Task: estimate the r2SCAN+rVV10 shifted to the HSE06 gap result for CeBa<sub>3</sub>S<sub>7</sub> in #44.
Answer: long-wavelength refractive index 2.39, ε<sub>inf</sub> 5.69, index of refraction n for 589 nm light 2.85, long-wavelength birefringence 0.109, Δn at 589 nm 0.045 and photon energy at which the direct absorption coefficient reaches 1 μm⁻¹ 2.14 eV

Q: What does r2SCAN+rVV10 shifted to the HSE06 gap give for C<sub>8</sub>H<sub>18</sub>BrNO<sub>2</sub>SZn in #2?
A: The long-wavelength refractive index is 1.61, the ε<sub>inf</sub> is 2.60, the index of refraction n for 589 nm light is 1.63, the long-wavelength birefringence is 0.062, the Δn at 589 nm is 0.069 and the V-number is 42.

Task: estimate the r2SCAN shifted to the HSE06 gap result for Hg<sub>2</sub>PO<sub>3</sub>F in #72.
Answer: long-wavelength refractive index 1.91, ε<sub>inf</sub> 3.64, index of refraction n for 589 nm light 1.98, long-wavelength birefringence 0.304, Δn at 589 nm 0.382 and photon energy at which the direct absorption coefficient reaches 1 μm⁻¹ 3.64 eV

Task: estimate the r2SCAN+rVV10 shifted to the HSE06 gap result for Ga<sub>2</sub>AsSe<sub>4</sub> in #126.
Answer: long-wavelength refractive index 3.04, ε<sub>inf</sub> 9.25, index of refraction n for 589 nm light 3.54, long-wavelength birefringence 0.336, Δn at 589 nm 0.652 and photon energy at which the direct absorption coefficient reaches 1 μm⁻¹ 2.33 eV

Q: What does r2SCAN shifted to the HSE06 gap give for Cs<sub>2</sub>RbCmF<sub>6</sub> in #225?
A: The long-wavelength refractive index is 1.47, the ε<sub>inf</sub> is 2.17, the index of refraction n for 589 nm light is 1.48, the V-number is 81, the photon energy at which the direct absorption coefficient reaches 1 μm⁻¹ is 7.48 eV and the calculated absorption onset energy minus bandgap is 1.96 eV.

Task: estimate the r2SCAN shifted to the HSE06 gap result for KBa2IrO4 in I4/mmm.
Answer: long-wavelength refractive index 2.06, ε<sub>inf</sub> 4.26, index of refraction n for 589 nm light 2.17, long-wavelength birefringence 0.169, Δn at 589 nm 0.203 and photon energy at which the direct absorption coefficient reaches 1 μm⁻¹ 2.30 eV

Q: What does r2SCAN shifted to the HSE06 gap give for Ga<sub>2</sub>MnSe<sub>2</sub>S<sub>2</sub> in #5?
A: The long-wavelength refractive index is 2.40, the ε<sub>inf</sub> is 5.77, the index of refraction n for 589 nm light is 2.54, the long-wavelength birefringence is 0.025, the Δn at 589 nm is 0.031 and the V-number is 13.

Task: estimate the r2SCAN shifted to the HSE06 gap result for PbZrO3 in Cm.
Answer: long-wavelength refractive index 2.30, ε<sub>inf</sub> 5.29, index of refraction n for 589 nm light 2.38, long-wavelength birefringence 0.034, Δn at 589 nm 0.038 and V-number 22
In the lab, PbZrO3 (Pbam) shows a refractive index of 2.2 (at 589 nm, greatest principal value) and an electronic permittivity of 4.8.

Task: estimate the r2SCAN+rVV10 shifted to the HSE06 gap result for Tl2TeCl6 in Fm-3m.
Answer: long-wavelength refractive index 2.22, ε<sub>inf</sub> 4.91, index of refraction n for 589 nm light 2.34, V-number 12, photon energy at which the direct absorption coefficient reaches 1 μm⁻¹ 3.36 eV and calculated absorption onset energy minus bandgap 0.26 eV

Q: What does r2SCAN+rVV10 shifted to the HSE06 gap give for Mg<sub>2</sub>TeS in #156?
A: The long-wavelength refractive index is 2.17, the ε<sub>inf</sub> is 4.69, the index of refraction n for 589 nm light is 2.27, the long-wavelength birefringence is 0.040, the Δn at 589 nm is 0.052 and the photon energy at which the direct absorption coefficient reaches 1 μm⁻¹ is 3.37 eV.

Task: estimate the r2SCAN+rVV10 shifted to the HSE06 gap result for C<sub>14</sub>H<sub>6</sub>BiClN<sub>2</sub>O<sub>4</sub> in #2.
Answer: long-wavelength refractive index 2.00, ε<sub>inf</sub> 4.01, index of refraction n for 589 nm light 2.11, long-wavelength birefringence 0.554, Δn at 589 nm 0.675 and V-number 12

Q: What does r2SCAN shifted to the HSE06 gap give for δ-LaB<sub>3</sub>O<sub>6</sub>?
A: The long-wavelength refractive index is 1.79, the ε<sub>inf</sub> is 3.19, the index of refraction n for 589 nm light is 1.80, the long-wavelength birefringence is 0.029, the Δn at 589 nm is 0.030 and the V-number is 78.
In experiments on LaB3O6 (phase not stated), the refractive index is 1.791 (at 589 nm, greatest principal value).